{"formula": "ilmenite-type zinc metagermanate", "sg": "R-3", "xc": "AMSET (on r2SCAN's bands)", "electron mobility in the photodiode [cm2/V·s]": 205.6, "mobility μp of holes in the photodiode material [cm2/V·s]": 5.9}
{"formula": "Cs2SbBr5", "sg": "I4mm", "xc": "AMSET (on r2SCAN's bands)", "electron mobility in the photodiode [cm2/V·s]": 3.1, "mobility μp of holes in the photodiode material [cm2/V·s]": 1.3}
{"formula": "CsInS2", "sg": "C2/c", "xc": "AMSET (on r2SCAN's bands)", "electron mobility in the photodiode [cm2/V·s]": 25.2, "mobility μp of holes in the photodiode material [cm2/V·s]": 1.0}
{"formula": "InAsSe", "sg": "Pm", "case": "wavelength: 850, thickness: 600, diameter: 5, bias: 1.2, gap: HSE06, bands: hse06", "xc": "AMSET (on HSE06's bands)", "electron mobility in the photodiode [cm2/V·s]": 91.1, "mobility μp of holes in the photodiode material [cm2/V·s]": 28.7}